First-principles data

We ran r2SCAN meta-GGA on a pair made of a carbon atom occupying an oxygen lattice site and a titanium atom occupying an indium lattice site (C_O–Ti_In) in bixbyite indium oxide (charge +1, C1 symmetry) and found that its carbon–oxygen bond distance in the defect center is 1.514 angstrom and its total spin magnetic moment is 0 μ_B.
When a C atom (in CO; bonded to O, and to 4 Ta of the surface) of the adsorbed product of the step W(CO)5* → W(CO)4* + CO* (earlier: W(CO)6 dissociates at its bond to CO) on adsorbate-free Ta(110) (coverage 0.81 per nm²) is calculated with r2SCAN+rVV10 (remark: the product may have lower forms), the d_C-O is 1.34 angstrom, the shortest adsorbate–surface C–Ta distance is 2.01 angstrom, the longest C–Ta bond length to the surface is 2.48 angstrom and the vertical offset Δz from the highest non-H atom of the pre-adsorption surface is 1.1 angstrom.
When a C atom (bonded to O and Co, and to Co of the surface) of intact adsorbed Co2(CO)8 on clean Si-Co-Si trilayer-terminated CoSi2(111) (coverage 0.91 per nm²) is calculated with r2SCAN+rVV10 (remark: at best metastable, as a reacted form is lower), the d_C-O is 1.31 angstrom, the d_C-Co is 1.95 angstrom, the adsorbate–surface C–Co bond length is 1.84 angstrom and the vertical offset Δz from the highest non-H atom of the pre-adsorption surface is 1.2 angstrom.
We ran r2SCAN+rVV10 on a C atom (in C4O4W; bonded to O and W; one of 4 alike) of the adsorbed product of the step W(CO)5* → W(CO)4* + CO* (earlier: W(CO)6 dissociates at its bond to CO) on bare Pt(111) (coverage 0.94 per nm²) (remark: the program warned about the relaxation's electronic state; the product may have lower forms) and found that its d_C-O is 1.14 angstrom, its d_C-W is 2.01 angstrom and its vertical offset Δz from the highest non-H atom of the pre-adsorption surface is 3.7 angstrom.